Simulation summary

HSE06 on r2SCAN geometries predicts that a Zn atom (bonded to 4 O at 1.92 to 2.02 Å) (the higher in coupling of 2 such) in amorphous In-Zn oxide (In:Zn = 1:3) (defect-free, quenched sample 6) (remark: such values missed their lab check; a learned potential made the glass; the sign means little, as η is near 1) has a ⁶⁷Zn quadrupole coupling constant (C_Q) of 12.5 MHz.

HSE06 on r2SCAN geometries predicts that a Zn atom (bonded to 3 O; to 4 O without the defect; 2.40 Å from the defect) at an O vacancy with one H 3.8 Å away (charge -1; as H on metal; the missing O was bonded to 2 Ga and 1 Zn; the metals nearest to the vacant site are Zn at 1.7 Å, Ga at 1.8 Å, Zn at 2.1 Å, Zn at 2.4 Å and Zn at 2.8 Å) in amorphous Ga-Zn mixed oxide with a molar Ga-to-Zn ratio of 1:2 (remark: such values missed their lab check; a learned potential made the glass; metals trap two of the electrons, and in HSE06 such forms are almost never as stable as charge +1) has a ⁶⁷Zn quadrupole coupling constant (C_Q) of 47.3 MHz.

r²SCAN gives a Zn atom (bonded to 4 O at 1.85 to 2.35 Å) in amorphous In-Ga-Zn-O (In:Ga:Zn = 2:1:3) (defect-free, quenched sample 7) (remark: such values missed their lab check; a learned potential made the glass) a ⁶⁷Zn quadrupole coupling constant (C_Q) of 49.2 MHz and a quadrupolar asymmetry of 0.78.

HSE06 on r2SCAN geometries gives a Zn atom (with a share of the trapped electrons; neighbours O at 1.95, 2.01 and 2.05 Å; nearest metal In at 2.56 Å; 4.64 Å from the defect) at interstitial H (charge -1; as a hydroxyl; nearest metals Zn at 2.5 Å, Zn at 2.7 Å, In at 2.8 Å, Zn at 2.8 Å and In at 3.1 Å) in amorphous In-Zn mixed oxide with a molar In-to-Zn ratio of 1:2 (remark: such values missed their lab check; a learned potential made the glass; it may ionize in a larger cell; metals trap two of the electrons, and in HSE06 such forms are almost never as stable as charge +1; includes a lasting rearrangement of the glass) a ⁶⁷Zn quadrupole coupling constant (C_Q) of -21.0 MHz and a quadrupolar asymmetry of 0.46.

HSE06 on r2SCAN geometries gives a Zn atom (bonded to 4 O at 1.90 to 2.14 Å) in amorphous Ga-Zn oxide (Ga:Zn = 1:1) (defect-free, quenched sample 7) (remark: such values missed their lab check; a learned potential made the glass) a ⁶⁷Zn quadrupole coupling constant (C_Q) of -32.8 MHz.